PdO2 (space group Fd-3m), carriers: electrons | PBEsol, with the gap widened to HSE06's | electronic permittivity with the gap widened to HSE06's: 6.2 | static permittivity with the gap widened to HSE06's: 8.9
rhombohedral TlHoTe2 (space group No. 166) | PBEsol, with the gap widened to HSE06's (remark: 4f levels left out) | electronic permittivity with the gap widened to HSE06's: 9.2 | static permittivity with the gap widened to HSE06's: 23.5
monoclinic BaMg2BiSb (space group No. 10) | PBEsol, with the gap widened to HSE06's | electronic permittivity with the gap widened to HSE06's: 10.3 | static permittivity with the gap widened to HSE06's: 17.3
SiAs4S4 (space group I-4), carriers: holes | PBEsol, with the gap widened to HSE06's | electronic permittivity with the gap widened to HSE06's: 6.6 | static permittivity with the gap widened to HSE06's: 9.0